Computed values

uncharged aqueous species [Cd(C$_{4}$H$_{4}$O$_{6}$)(H$_{2}$O)$_{5}$], capped trigonal prismatic, singlet, ligand bound by 1 alcohol OH and 1 carboxyl O, protonated at alcohol O and coordinated alcohol O; ligand, in any protonation state: L-tartrate; B3LYP-D4/C-PCM with 12 explicit outer waters; mean bond length from Cd to the ligand's alcohol OH 2.383 Å; average Cd–O bond distance for coordinated carboxy groups 2.399 angstrom; d$_{avg}$(Cd–OH₂) 2.403 angstrom; number of hydrogen bonds accepted from the solute by outer-shell water molecules 9; no. of H-bonds accepted from outer H₂O 6